{"formula": "MgZr4S8", "sg": "C2/m", "xc": "r2SCAN", "shortest Zr–S distance [angstrom]": 2.52, "shortest Mg–S distance [angstrom]": 2.60}
{"formula": "Sc5Pd4In", "sg": "P4/mmm", "xc": "r2SCAN", "shortest Sc–Pd distance [angstrom]": 2.83, "shortest Sc–In distance [angstrom]": 3.10}
{"formula": "orthorhombic SrSn", "sg": "Cmcm", "xc": "r2SCAN", "Sn–Sn nearest-neighbor distance [angstrom]": 2.96, "shortest Sr–Sn distance [angstrom]": 3.46}
{"formula": "triclinic cadmium pyrovanadate", "sg": "P-1", "xc": "r2SCAN", "shortest V–O distance [angstrom]": 1.67, "shortest Cd–O distance [angstrom]": 2.24}